DD-PBE0 run on ordered HfSn₀.₅Ge₀.₅O₄ in No. 35, nitrogen on the oxygen site (site 4 of 4), 1 in 32 finished: computed widest gap near the Fermi level = 3.964 eV, computed gap between filled and empty levels = 3.964 eV, net spin moment of the cell = 1 μB, largest spin moment on one atom = 0.733 μB
hybrid DFT (HSE06) run on MgGeP₂ (magnesium germanium phosphide) in No. 122, hafnium on the magnesium site, 1 in 8 (remark: doubtful: the run may have ended in a false, metastable or unconverged electronic or spin state) finished: computed widest gap near the Fermi level = 1.454 eV, computed gap between filled and empty levels = 0.000 eV, net spin moment of the cell = 0.250 μB, largest spin moment on one atom = 0.068 μB; vs lab value: undoped MgGeP2 (sphalerite, F-43m): band gap 2.0 eV
DD-RSH-CAM run on La₂NiPtO₆ in No. 12, chromium on the nickel site, 1 in 4 (remark: not the ground state) finished: computed widest gap near the Fermi level = 2.596 eV, computed gap between filled and empty levels = 0.000 eV, net spin moment of the cell = 10 μB
hybrid DFT (HSE06) run on Bi₂Si₃O₉ in No. 176 finished: computed widest gap near the Fermi level = 5.035 eV, computed gap between filled and empty levels = 5.035 eV